V_O + 1H defect complex in low-density a-InGaZnO4, ρ = 4.75 g cm⁻³, charge state +1, H bonded to Ga (1.67 Å) and In (1.99 Å), closest O 2.66 Å away from H by r2SCAN (remark: a learned potential made the glass; this method's wavenumbers just missed their lab check) -> frequency of the highest harmonic H mode 1587 1/cm, net charge on H by Bader partitioning -0.48 e